Computed values

(101) surface of α-cristobalite SiO2 with 4.9 Q³ silanols/nm², band of the C-H stretch of CH2 bonded to C and N (the lower in wavenumber of 2 such; 3 modes per cell) at the reacting site after the step O-H* + Hf(NEt2)4 → O-Hf(NEt2)3* + HNEt2, lateral cell size 1.6 nm² / PBEsol (remark: the product may have lower forms) / average bond length for the stretching mode: 1.115 Å